We ran HSE06 ΔSCF on r2SCAN+rVV10 geometries on a surface Hf atom (bonded to 3 O and 4 F, and to O of the adsorbate; 2.1 Å below the adsorbate-free surface's top heavy atom) beside intact adsorbed H2O on HfO2(-111) (monoclinic, fluorinated, F coverage 18.3 nm⁻²) (surface coverage 0.76 nm⁻²) (remark: its lab check passed, but had no case like this; the surface is metastable, as it has a lower form; a bond of the surface opens; less sure for a transition metal in a compound) and found that its core-level Hf 4f7/2 binding-energy shift (relative to the substrate's own line) is 1.13 eV.
When the complex formed by a Ca substitutional on Al and a Hf substitutional on Al in wurtzite AlN (space group P6_3mc, no. 186) (charge -1, spin 1/2, about C1 symmetry, nucleus: Al with 4 N at 1.80 to 1.91 Å, 5.44 Å from the atom with the most spin) is calculated with hybrid DFT (HSE06) (remark: the isotropic part lacks core polarization), the isotropic ²⁷Al hyperfine coupling a is 29.5 MHz and the axial ²⁷Al hyperfine coupling b (A∥ = a + 2b) is 1.20 MHz.
We ran DFT (r2SCAN) on Al on Ga's site next to Mg on Ga's site in β-Ga2O3 (space group C2/m) (charge -1, on the Ga site with 6 O at 1.94 to 2.08 Å, atom: Mg with 6 O at 1.98 to 2.15 Å, part of the defect) and found that its Bader charge of Mg (ground state) is 1.69 e.
We ran DLPNO-CCSD(T)/CBS//B3LYP-D4 plus ωB97M-V/SMD solvation on the conversion of SiF3(NHCH3) and H2O to CH3(NH2) and SiF3(OH) in an aqueous medium (undissociated solutes at 1 mol L⁻¹ in pure water, no explicit solvent molecules) (remark: checked against only a few measurements) and found that its Gibbs energy of reaction at 25 °C is -40.1 kJ/mol.
We ran LAK on r2SCAN geometries on an O atom (bonded to 1 In and 3 Zn; 3.39 Å from the defect) at an O vacancy (charge +2; the missing O was bonded to 2 In and 2 Zn; nearest metals In at 2.4 Å, In at 2.4 Å, Zn at 2.6 Å, Zn at 3.4 Å and Zn at 3.5 Å) in amorphous 2:1:3 indium-gallium-zinc oxide (remark: such values missed their lab check; a learned potential made the glass) and found that its quadrupole coupling C_Q of ¹⁷O is 1.69 MHz.
When a Si atom (bonded to 2 H and 2 C, and to 2 Cu of the surface) of intact adsorbed SiH2Me2 on clean Cu(111) (surface coverage 1.14 nm⁻²) is calculated with r2SCAN ΔSCF on r2SCAN+rVV10 geometries (remark: its lab check passed, but had no case like this), the core-level Si 2p3/2 binding energy (from the Fermi level, calibrated to one measured line) is 100.24 eV.
We ran optB88-vdW//rev-vdW-DF2 on an adlayer of NiCp on Al-terminated Ni2Al3(10-11) (slab cell with a surface area of 1.93 nm²) (remark: not checked against measurements) and found that its mean formation energy per adsorbate (0.5 per nm², against Ni(s), CH4(g) and H2(g)) is 3.50 eV, its mean formation energy per adsorbate (1.0 per nm², against Ni(s), CH4(g) and H2(g)) is 3.48 eV, its mean formation energy per adsorbate (1.6 per nm², against Ni(s), CH4(g) and H2(g)) is 3.48 eV, its mean formation energy per adsorbate (2.1 per nm², against Ni(s), CH4(g) and H2(g)) is 3.47 eV, its mean formation energy per adsorbate (2.6 per nm², against Ni(s), CH4(g) and H2(g)) is 3.63 eV and its mean formation energy per adsorbate (3.1 per nm², against Ni(s), CH4(g) and H2(g)) is 3.81 eV.
When an O atom (bonded to 1 In and 2 Zn; to 2 In and 2 Zn without the defect; 2.34 Å from the defect) at an O vacancy (charge +2; the missing O was bonded to 1 In and 2 Zn; nearest metals In at 2.1 Å, Zn at 2.3 Å, Zn at 2.4 Å, Zn at 3.1 Å and Zn at 3.1 Å) in amorphous indium-zinc oxide (1:5 In:Zn) is calculated with LAK on r2SCAN geometries (remark: such values missed their lab check; a learned potential made the glass), the quadrupole coupling C_Q of ¹⁷O is 3.92 MHz.
We ran r2SCAN+rVV10 on the band of the O-H stretch of weakly hydrogen-bonded OH bonded to Si (6 modes per cell) at the reacting site after the step O-H* + MoO2Cl2 → O-MoO2Cl* + HCl on 4H-SiC(0001), with one OH on each top Si atom (1.0 nm² cell) (remark: an idealized termination; the product may have lower forms) and found that its harmonic wavenumber of the band's lowest mode is 3690 cm-1 and its harmonic wavenumber of the band's highest mode is 3724 cm-1.
When an Al atom (bonded to 4 O at 1.72 to 1.87 Å; 2.0 Å from the defect's centre; 0.8 Å into the amorphous Al2O3 from the interface) at an O vacancy (charge +2; 0.6 Å into the amorphous In3GaZn2O8 from the interface) in a stack of amorphous Al2O3 on amorphous In3GaZn2O8 is calculated with PBEsol ΔSCF on HSE06 geometries (remark: atoms' shifts narrowly missed their lab check; one small model of the interface; includes a wider rearrangement of the stack; atoms move off their sites; the frozen core made Al's shifts 12% off in test molecules), the core-level Al 2p binding-energy shift (relative to the same atom without the defect) is 1.26 eV, the initial-state part of the Al 2p shift (relative to the same atom without the defect) is 1.23 eV and the final-state (screening) part of the Al 2p shift (relative to the same atom without the defect) is 0.03 eV.
When the gas-phase dissociative ionization e⁻ + MgCp(SiMe3) → Mg(SiMe3)⁺ + Cp + 2 e⁻ is calculated with ωB97M-V//ωB97X-D3(BJ) (remark: not checked against measurements), the thermochemical threshold energy at 0 K is 9.30 eV.
When the recoil ejection of F from the surface of clean Ge(100)-p(2×2) buckled-dimer surface after addition of 15.6 F atoms per nm² (outermost F atom with 1 F-Ge bond to the surface, recoil along the outward surface normal, 1.28 nm² cell, 0 K) is calculated with PBEsol on r2SCAN geometries (remark: the same calculation in r2SCAN missed its lab check on differences between elements' cohesive energies), the frozen-atom removal energy (to take neutral F far away with every atom frozen) is 5.28 eV.